First-principles data

According to rev-vdW-DF2, RhCl(CO)2* + Si* -> Rh(CO)2* + SiCl* on Rh (211) (remark: the barrier may be too low, as DFT didn't follow the whole path; a much lower path may exist) has a Rh-Cl distance in the transition state (breaking bond) of 3.01 Å, a Cl-Si distance in the transition state (forming bond) of 2.43 Å, a magnitude of the transition state's imaginary frequency (rigid slab) of 75 cm-1, a net Bader charge on the adsorbate in the transition state of 0.20 e and a zero-point correction to the forward barrier of 0.00 eV.

At the r2SCAN-D4//ωB97X-D3(BJ) level, the gas-phase dissociative electron attachment e⁻ + SiH3(CH2Ph) → SiH2(CH2Ph) + H⁻ (remark: not checked against measurements) shows a thermochemical threshold energy at 0 K of 3.03 eV.

At the HISS level, interstitial Nb in diamond cubic Si in Fd-3m (net spin 2 μB at charge +1 and 1 μB at charge 0) shows a mass-weighted displacement ΔQ between the charge states (+1/0) of 1.09 amu^½ Å and a largest displacement of an atom between the charge states (+1/0) of 0.07 Å.

According to RPBE, the interstitially O-doped asymmetric Σ75 52.2° (3 -4 0)/(2 -11 10) GB of CsCl-type NiAl (MLIP stability rank 2/141 (rank 1 most stable), solute coverage 0.81 atoms/nm²) (remark: not checked against measurements; may depend on the cell's size) has a segregation energy from its most stable site in bulk NiAl (negative if bound) of -1.69 eV.

According to r2SCAN+rVV10, the removal of one surface atom as AlF3(g) on initially bare AlN(10-10), after replacing 3.2 N per nm² by 3 F each (0.93 nm² cell) (remark: not checked against measurements; an upper bound) has a removal energy (at the easiest site found, with any ligands taken from the surface) of 6.71 eV.

At the HSE06 on r2SCAN geometries level, an O atom (bonded to 2 In and 1 Ga; 3.10 Å from the defect) at an O vacancy (charge 0; the missing O was bonded to 1 In, 1 Ga and 2 Zn; nearest metals Zn at 1.7 Å, Zn at 1.7 Å, Ga at 1.7 Å, In at 2.4 Å and In at 3.4 Å) in amorphous phase of InGaZnO4 (270 K/ps quench) (remark: such values missed their lab check; a learned potential made the glass; includes a lasting rearrangement of the glass) shows a quadrupole coupling C_Q of ¹⁷O of 4.92 MHz.

At the r2SCAN-D4/SMD//B3LYP-D4 with no outer waters level, the aqueous half-reaction [MoO3Cl]⁻ + 2 H2O + H⁺ + e⁻ ⇌ [MoOCl(OH)3(H2O)]⁻ (remark: the same calculation in ωB97M-V/SMD missed its lab check; the method's mean absolute error on like measurements is 0.26 V) shows a standard reduction potential vs SHE of -0.42 V.

According to PBE0-D3(BJ), gaseous HI has a dipole moment of 0.47 D, a HOMO energy of -7.96 eV, a computed HOMO-LUMO gap of 6.98 eV, a zero-point energy of 14.0 kJ/mol and a standard entropy at 298 K of 206 J/(mol K).